First-principles data

At the r²SCAN+rVV10 level, a short-circuited Pd(001)/PbZr0.5Ti0.5O3(001)/Pd(001) capacitor with a tetragonal P4mm film (17 cation planes thick, ending in PbO, ordered alloy, fcc Pd strained to fit the film, single domain, planes counted from the interface that the polarization points away from) (remark: not checked against measurements; an interface reacted) shows an out-of-plane component of the cation–anion relative polar displacement for cation layer 13 of 0.50 Å, an out-of-plane component of the cation–anion relative polar displacement for cation layer 14 of 0.37 Å, an out-of-plane component of the cation–anion relative polar displacement for cation layer 15 of 0.50 Å, an out-of-plane component of the cation–anion relative polar displacement for cation layer 16 of 0.37 Å and an out-of-plane component of the cation–anion relative polar displacement for cation layer 17 of 0.55 Å.

At the r²SCAN level, a carbon-on-silicon substitution next to a germanium-on-silicon substitution in alpha-quartz SiO2 [P3221, #154] (most stable configuration of each charge state) (remark: not checked against measurements) shows a lowest principal elastic dipole moment at charge 0 (positive sign: defect expands the lattice) of -8.7 eV, an intermediate eigenvalue of the elastic dipole tensor in charge state 0 (positive for lattice expansion) of -6.5 eV and a highest principal component of the elastic dipole tensor, P_max (charge state 0, positive for expansion of the host) of -2.7 eV.

At the RPBE//r²SCAN+rVV10 level, the reaction MoO2Cl2 → MoOCl2* + O* (dissociative adsorption) on bare W(110) facet (slab model with a 1.13 nm² lateral cell) (remark: r2SCAN+rVV10 missed its lab check on barriers; a barrierless path may exist; a higher saddle may lie on the way; a lower path may exist; a structure isn't fully relaxed; the saddle covers only a later part of the step; the saddle covers only part of the step) shows an E_a,rev of 0.16 eV.

According to rev-vdW-DF2, an ordered monolayer of the phosphonic acid C10H6F17O3P (R-PO(OH)2 → RPO3H* + ½ H2, R = 1H,1H,2H,2H-perfluorodecyl) on clean Ti(0001) single-crystal surface (2.69 molecules/nm², 1 per cell) (remark: this kind of calculation missed its lab check; r2SCAN+rVV10's magnetism here may be an artefact; such tilts were far too large; a packing that reacted further is lower, so the layer may not last; without spin, though the layer may be magnetic) has an off-normal tilt of the molecular chains of 50 °.

At the rev-vdW-DF2 level, adsorbed CHOH on Ru(10-15) (cyclopentadienyl precoverage 1.8 nm⁻²) (slab area 1.69 × 10⁻¹⁴ cm² per cell) (remark: this method missed its lab check on clean surfaces; the clean surface's cell may differ in width) shows a weakening of adsorption relative to the clean surface (positive if weaker) of -0.06 eV.

According to DD-PBE0 on HSE06 geometries, a fluorine-on-oxygen substitution next to a nitrogen-on-oxygen substitution in polar orthorhombic HfO2 [Pca21, #29] (charge -1, spin 1/2, on the O site with 3 Hf at a mean 2.10 Å and the O site with 4 Hf at a mean 2.18 Å, about C1 symmetry, nucleus: Hf with 7 O at 2.06 to 2.25 Å, 3.15 Å from the atom with the most spin) (remark: this charge is never the stable one; the electron may be partly the host's own) has an atomic spin population (Voronoi partitioning) of 0.225 electrons.

At the rev-vdW-DF2 level, MoOCl4/Si-terminated Mo3Si(110) with an I precoverage of 5.2 nm⁻² (slab area 1.35 × 10⁻¹⁴ cm² per cell) shows a smallest bond length between Cl of the adsorbate and Mo of the surface of 2.46 Å, a smallest bond length between O of the adsorbate and Si of the surface of 1.72 Å, a longest Mo-Cl bond length in the adsorbate of 2.54 Å and an adsorbate Mo–O bond length of 1.84 Å.

According to DD-RSH-CAM, the palladium interstitial in ordered Hf0.5Zr0.5O2 [Cmmm, #65] (remark: a lower state may be missing; less sure for a partly filled d or f shell; this method missed its lab check) has a transition level ε(+1/0) measured from the VBM of 3.88 eV, a donor ionization energy (+1/0) of 2.64 eV, a transition level ε(0/-2) measured from the VBM of 5.62 eV and a transition level ε(0/-2) measured down from the CBM of 0.90 eV.

At the rev-vdW-DF2 level, a single Sb adatom on TiN(111), with a full layer of O in the places of the next N (remark: the same calculation in r2SCAN+rVV10 missed its lab check on barriers; an idealized termination) shows a ΔE_hop, easy direction of 0.215 eV.

According to r²SCAN+rVV10, one Ar atom in Y2O3 glass (at the top of the barrier in one periodic cell's bottleneck, closest contact 2.61 Å between Ar of the gas and O of the glass, opening centred 1.71 Å from the nearest atom of the undisturbed structure) (remark: a learned potential made the glass; bonds of the glass change; a lower path may be missing) has a net charge on the Ar atom by Bader partitioning of -0.08 e, a max. atomic displ. (host atoms) of 1.00 Å and a deformation energy of the glass of 2.42 eV.

At the optB88-vdW//rev-vdW-DF2 level, Zr(N(CH3)2)4 adsorbed on Al-terminated D023-ZrAl3(110) (remark: the same calculation in rev-vdW-DF2 missed its lab check) shows an adsorption energy (negative values indicate binding) of -2.67 eV and a ΔE_f [Zr(s), CH4(g), NH3(g), H2(g) reference] of 2.84 eV.

At the r²SCAN level, interstitial H at the Te core of the 30° Shockley partial in ZnTe [F-43m] (Burgers vector 1/6⟨112⟩, line along ⟨110⟩, glide plane (111), lowest core structure found, one defect per 17.3 Å of line) (remark: not checked against measurements; includes the potential of a charged line, which depends on the cell) shows a charge transition level ε(+1/-1) at the dislocation core, relative to the bulk VBM of 1.45 eV.